Si-O hydrolysis aided by F⁻ (aqueous, SiO₂ modeled as the cluster Si(OSiH₃)(OH)₂-OSiH₃), 3 additional explicit water molecules, 1 M etchant, associative mechanism / PBE0-D3(BJ)/SMD//B3LYP-D4 (remark: this method missed its lab check) / G_rel of the 3rd intermediate (adduct, T = 25 °C, zero at isolated reactants): 69.1 kJ mol⁻¹ / Gibbs free energy of the fourth transition state (Si-O bond cleavage) relative to the separated reactants at 25 °C: 73.7 kJ mol⁻¹ / ΔG(separated reactants → product complex) at 25 °C: 13.5 kJ mol⁻¹